Calculated properties

crystal & system & method & remark & result \\
\hline
low-density amorphous InGaZnO$_{4}$ (4.75 g/cm³) & O atom (of a hydroxyl; neighbours Zn at 1.98 Å (which has 4 O), Zn at 2.10 Å (3 O), In at 2.54 Å (6 O); H at 0.966 Å; 0.97 Å from the defect) at interstitial H (charge -1; as a hydroxyl; nearest metals Zn at 2.6 Å, Zn at 2.7 Å, In at 3.0 Å, Ga at 3.5 Å and In at 3.8 Å) & LAK ΔSCF on r²SCAN geometries & a learned potential made the glass; the structure isn't a minimum in HSE06; metals trap two of the electrons, and in HSE06 such forms are almost never as stable as charge +1; includes a lasting rearrangement of the glass; without the cell's charged background, about 0.2 eV higher per unit of positive charge & core-level O 1s binding-energy shift (relative to its element's mean in the defect-free film) 1.47 eV \\
SiO$_{2}$ (α-cristobalite) (101) having 4.9 F per nm², with HF added at 3.7 per nm² & recoil ejection of OSiF2(OH) from the surface, recoil group: whole OSiF$_{2}$(OH), direction: outward normal, surface attachment: 1 O-Si bond, depth of group's O below highest atom: 2.60 Å, cell: 1.63 nm², temperature: 0 K & r²SCAN & - & mean Bader charge of the Si bonded to it (before the kick) 3.23 e \\
clean (110) surface of In$_{0.5}$Ga$_{0.5}$As & surface In atom (bonded to 3 As, and to 2 O of the adsorbate; 2.4 Å below the adsorbate-free surface's top heavy atom) beside intact adsorbed RuO4, coverage = 0.69/nm2 & r²SCAN on r²SCAN+rVV10 geometries & the alloy is an ordered stand-in; a bond of the surface opens & Bader charge of In (ground state) 1.17 e; Bader charge of In (with the core hole, counting its charge) 1.34 e \\
(0001) surface of β-Si$_{3}$N$_{4}$ covered with NH$_{2}$ (6.0 nm⁻²) and NH (6.0 nm⁻²) & reaction N-H* + Ti(OMe)4 → N-Ti(OMe)3* + MeOH (first ligand exchange), 1.50 nm² surface cell & HSE06-D3(BJ)//r²SCAN+rVV10 & - & lowest unoccupied level of the slab (after the step, with any gaseous product gone, relative to vacuum) -1.16 eV \\
gas-phase reaction GeH(NH$_{2}$)$_{3}$ + NH$_{3}$ → Ge(NH$_{2}$)$_{4}$ + H$_{2}$ & - & ωB97X-D3(BJ) & - & Ge-H distance (reacting bond in the first reactant) 1.54 Å; Ge-H Mayer bond order (reacting bond in the first reactant) 0.93; Hirshfeld charge on the Ge in the first reactant 0.47 e; H-N distance (reacting bond in the second reactant) 1.01 Å; H-N Mayer bond order (reacting bond in the second reactant) 1.00 \\
ferroelectric o-phase (Pca21) ZrO$_{2}$ (001) layer between two grounded Mo (110) contacts & 8-cation-plane slab, bcc Mo in-plane strained to the film, sharp interfaces, single domain, polarization measured from the cubic fluorite phase, top interface carrying 1/2 fewer O and 1/2 extra F per outermost cation, P toward the top interface & RPBE on r²SCAN+rVV10 geometries & not checked against measurements & shift of the top interface's electron barrier from the stoichiometric interface's 0.22 eV \\
W(CO)6 adsorbed on a free monolayer of MoS2, with one top S in 16 missing & coverage 0.72 per nm², intact & RPBE-D3//r²SCAN+rVV10 & not checked against measurements; at best metastable, as a reacted form is lower in r2SCAN+rVV10 & adsorption energy (negative if bound) -0.52 eV \\
CCHCCH(O)CH$_{2}$CH$_{2}$CC* → CCCH$_{2}$CH$_{2}$CH(C)O* + CHC* on Ir(100) & - & harmonic transition-state theory on optB88-vdW//rev-vdW-DF2 & the same calculation in rev-vdW-DF2 missed its lab check on barriers & log10 of the forward rate constant in s⁻¹ (200 °C) -1.5; log10 of the forward rate constant in s⁻¹ (300 °C) 1.2; log10 of the forward rate constant in s⁻¹ (400 °C) 3.0; log10 of the backward rate constant in s⁻¹ (300 °C, per site at unit coverages) 0.2 \\
reaction CH4* → CH3* + H* on Al-terminated γ-TiAl(110) precovered with 10.2 CH3 per nm² & 1.37 nm² surface supercell & RPBE//rev-vdW-DF2 & the layer has a lower arrangement that the search missed; the surface itself rearranges; counts from the reactant's rearranged layer; may include a further rebuilding of the surface & energy of the transition state relative to the gas-phase reactant 3.04 eV; energy of the transition state less that on the clean surface, both relative to the gas 1.24 eV \\
4H-carborundum & $\mathrm{N_{C}}$–$\mathrm{Si_{C}}$, 4H polytype, charge 0, spin 1/2, on the hexagonal site of C and the quasi-cubic site of C, about Cs symmetry, nucleus: C with 4 Si at 1.88 to 1.89 Å, 5.26 Å from the atom with the most spin & r²SCAN on HSE06 geometries & this charge is never the stable one & net spin on the atom (in its Voronoi cell) 0.004 electrons \\
the reaction (CH3)3CNH2* → (CH3)3CNH* + H* on Mo(110) precovered with 2.3 (Cp) per nm² & 1.75 nm² cell & RPBE//rev-vdW-DF2 & any barrier to entering the layer is left out & energy of the transition state relative to the gas-phase reactant 1.40 eV \\
one F atom on free-standing monolayer h-BN with a 21.8° tilt boundary of pentagons and heptagons, with N-N bonds & the relaxed defect's two sides differ, and one is called the upper & HSE06-D3(BJ) on r²SCAN+rVV10 geometries & r2SCAN+rVV10 missed the one such barrier measured; bonds of the sheet break open; partly strain, at r2SCAN+rVV10's lattice constant & energy relative to the free atom (at the transition state for passing through) 1.55 eV; energy relative to ½ F2 (at the transition state for passing through) 2.31 eV; energy relative to an adatom on the pristine sheet (at the transition state for passing through) 2.64 eV \\